DFT results

(110) ScHfIr2 surface [P4/mmm, tetragonal], 6.6 Å thick layer by HSE06 hybrid DFT => density of states within about 0.2 eV of the Fermi level 0.498 states/eV per atom
(11-20) Li4ZnN2 surface [R-3m, rhombohedral], 3.6 Å thick layer by r2SCAN meta-GGA => electron affinity 2.00 eV
InSnBi [F-43m, cubic] by r2SCAN meta-GGA => lattice constant a 7.408 Å
SrLa4Ag5 [P4/mmm, tetragonal] by PET-MAD-S 1.6 (machine-learned potential) => formation energy -0.26 eV per atom
Al2Ga3NP4 [C2, monoclinic] by HSE06 hybrid DFT => theoretical band gap 2.26 eV
InNiO3 [R3c, rhombohedral] by r2SCAN meta-GGA => largest spin moment on one atom 0.986 μB
(110) Tl2Cu2SnSe4 surface [Fmm2, orthorhombic], 16.0 Å thick layer by HISS (remark: doubtful: the cells may differ in a second way, such as a distortion that only some of them made, so their differences needn't come from the stated change) => electron affinity 4.48 eV
LiH3SO [C2/m, monoclinic] by PBEsol+D3 (remark: doubtful: it includes the strain energy of another functional's geometry) => energy of mixing from LiH3O2 and LiH3S2 in the C2/m structure 74.56 meV/atom
MnAu5Cu [P4/mmm, tetragonal], neutral antisite Cu on the Au sublattice (11-fold site), 28-site supercell by MS0 => density of states within about 0.4 eV of the Fermi level 0.248 states/eV per atom, spin polarisation near the Fermi level -4.73 %, net spin moment of the cell 19.13 μB, largest spin moment on one atom 4.337 μB
(110) Hf3FeRh2 surface [P4/mmm, tetragonal], 8.8 Å thick layer by PBEsol+DMFT => theoretical band gap 0.00 eV
Ag4MnCoAl2S8 [C2] by optPBE-vdW => density of states within about 0.4 eV of the Fermi level 0.464 states/eV per atom, spin polarisation near the Fermi level 41.82 %, largest spin moment on one atom 3.728 μB
(10-10) FePt5 surface [P-62m, hexagonal], 16.5 Å thick layer by HSE03 => magnetic moment 0.95 μB per atom